First-principles data

## RhSi (rhodium silicide) in Pnma, native Si interstitial, most favourable hollow-site position identified, excluding dumbbell configurations
PBEsol + dilute-defect thermodynamics results
remark: not checked against measurements
Arrhenius formation energy at 300 °C at exact stoichiometry: 3.07 eV
effective formation energy at 300 °C with 0.2 at.% excess Rh: 4.59 eV
effective formation energy at 300 °C with 0.2 at.% excess Si: 1.57 eV